compound	symmetry	case	method	remark	calculated electronic band gap [eV]
C4Ta2WZr	C2/m, no. 12	-	LDA	-	0.00
MgGa2SiAs4	Fmm2	-	LC-ωPBE	-	6.02
Ge2S3Sn4Te3	P2/m, no. 10	under 6 GPa	vdW-DF3-opt2	-	0.00
Al5GaNi6	Cmmm, no. 65	-	GGA-PBEsol	-	0.00
BrI2	C2, no. 5	-1% axial strain in the [100] direction	GW (G₀W₀@HSE06)	doubtful: the step to a band edge, which was taken from another method's bands, may not hold here	2.90
C34H44	P-1, no. 2	-	HSE06+D3	-	2.19
vanadium tetraphosphide	C2/c, no. 15	+0.5% (100) biaxial strain	TM	-	0.00
P2Pt5Y2	P4/mmm, no. 123	-	HSE06	-	0.00
SnCd3STe3	P3m1	-0.8% biaxial strain in the (11-20) plane	HSE06	-	0.47
Fe3MnNi3Pt	Cm, no. 8	-	GGA-PBEsol	not the ground state	0.00
In3N2Sb	P31m, no. 157	uniaxial ε_[0001] = +2%, ε⊥ = 0	HSE06	-	0.00
Nb2RuIrO8	Imm2	+1.5% biaxial strain in the (001) plane	r²SCAN	doubtful: the gap is so narrow that the bands may be crossed or inverted	0.04
Mg5Y	C2/m, no. 12	-	HSE06	-	0.00
Ge3Pt2Se5	R-3m, no. 166	under 6 GPa	v2-sregTM	-	0.00
LaScP2	R-3m	-	HSE06	-	0.00
Al3Co4Ni	P4mm, no. 99	strained +3.38% in shear between [001] and [100]	PBEsol+DMFT	-	0.00
Al2GeMgO6	P-3m1, no. 164	-1.6% (0001) biaxial strain	HSE06+D3	-	2.12
AlCu3Nb	Cmcm, no. 63	uniaxial ε_[001] = +1.5%, ε⊥ = 0	HSE06	-	0.00
C2F6Hg2O6S2	P-1, no. 2	under 1.5 GPa	DD-r2SCANH	-	6.74
ordered Hf0.5Zr0.5Fe2	F-43m, no. 216	-	r²SCAN	-	0.00
Al2As2Sr	R-3m, no. 166	-	HSE06	-	0.63
Cd3Se2Te	P-3m1, no. 164	-	rev-vdW-DF2	-	0.00
CdGaBiTe	R3m	on the lattice of CdGaSbTe	r²SCAN	-	0.00
CuMnO2	P-1, no. 2	+1% axial strain in the [100] direction	HSE06	-	2.04
AlSbSiS	P3m1	on the lattice of AlAsSiS	LDA	-	0.00
Cd2O4SnZn	Imm2, no. 44	-	HSE06	-	0.85
Bi2CN2O2	P-3m1	+2.4% biaxial strain in the (10-10) plane	optB88-vdW	-	1.98
Ta2W7	P-3m1, no. 164	-	r²SCAN	-	0.00
PSc2Se	Pmmn, no. 59	-0.75% (001) biaxial strain	r2SCAN+SOC	-	0.00
C3H6N8	P-1	at 3 GPa	DSH	-	6.65
PdTa4	I4/m, no. 87	-	HISS	-	0.00
HgSe6Zn5	P1, no. 1	-	HSE06	-	1.24